Compound	Symmetry	Case	Method	Remark	Result
BaSr2MgAs2O	I4mm, tetragonal	-	DD-r2SCANH	-	calculated band gap 2.0 eV
RbHg4Bi3	P4/mmm, tetragonal	-	MN12-L	doubtful	density of states within about 0.2 eV of the Fermi level 0.480 states/eV per atom
PdCu4Mg3Zn	Fmm2, orthorhombic	-	MS1	-	density of states within about 0.2 eV of the Fermi level 0.310 states/eV per atom
PdAu	R-3m, rhombohedral	-	DFT (PBEsol)	-	density of states within about 0.2 eV of the Fermi level 0.705 states/eV per atom; mean Fermi velocity 4.888 10⁵ m/s
NaHTe	P21/m, monoclinic	-	DFT (PBEsol)	-	mean electron mass 0.48 electron masses
MgSn2CdTe4	P2/m, monoclinic	-	DFT (PBEsol)	-	energy of formation -0.4 eV per atom
NbPt2Co	P4/mmm, tetragonal	-	vdW-DF-cx	-	density of states within about 0.2 eV of the Fermi level 0.415 states/eV per atom; mean Fermi velocity 2.791 10⁵ m/s
WAs	I41md, tetragonal	in the unit cell of TaAs	WC	-	density of states within about 0.2 eV of the Fermi level 0.715 states/eV per atom; mean Fermi velocity 3.683 10⁵ m/s
CeWO4	C2/c	-	r2SCAN meta-GGA	doubtful: it includes the strain energy of another functional's geometry	energy of formation -2.9 eV per atom
PtCu4In	P-6m2, hexagonal	-	DFT (PBEsol)	-	density 11.37 g/cm³; mean distance to the nearest neighbour 2.488 Å; lattice constant a 4.305 Å; lattice constant c 5.135 Å; mean distance from the Cu site to its first shell of neighbours 2.723 Å
Hf4Ru5Zn	P4/mmm, tetragonal	-	TASK	-	density of states within about 0.2 eV of the Fermi level 0.301 states/eV per atom
Ag2SbGaTe4	Ama2, orthorhombic	-	HSE06 hybrid DFT	doubtful: it includes the strain energy of another functional's geometry	energy of formation -0.2 eV per atom
BaLa2Ir	R-3m	+1% biaxial strain in the (0001) plane	HSE06 hybrid DFT	-	volume 42 Å³ per atom
Pb2HgO2Cl2	C2/m, monoclinic	-	HSE06 hybrid DFT	-	calculated band gap 3.2 eV
Ag2HfSO6	Fm-3m, cubic	external pressure of 5 GPa	r2SCANh	-	volume 10 Å³ per atom
C5H8NO3PS	P21/c, monoclinic	-	HSE06+D3	doubtful	mean electron mass 8.35 electron masses